First-principles data

- MoZnN₂ (P6₃/mmc), (10-10) biaxial strain, ε = -0.75%: hybrid DFT (HSE06) cell parameter along the c axis 10.61 Å, crystallographic density Dx 8.223 g/cm3, ⟨dNN⟩ 2.108 Å, minimum distance from Zn to its nearest neighbors 2.160 Å, longest Zn bond length in the first coordination shell 2.175 Å, out-of-plane strain ε⊥ for the (10-10) orientation 0.463 %
- MgBaSbH (P3m1): mBEEF E_form -0.83 eV atom⁻¹